DFT results

DFT-PBE gives Mg2HgS3 (space group P3m1) a conduction-band effective mass of 0.16 m_e. DFT-PBEsol predicts that HgMgS2 (space group P3m1) has a conduction-band effective mass of 0.11 m_e. DFT-PBE predicts that PbCd2MgO4 (space group Amm2) has a conduction-band effective mass of 0.72 m_e. r2SCAN+rVV10 predicts that Pb3Ti2SnO9 (space group Cm) (remark: doubtful) has a conduction-band effective mass of 1.49 m_e.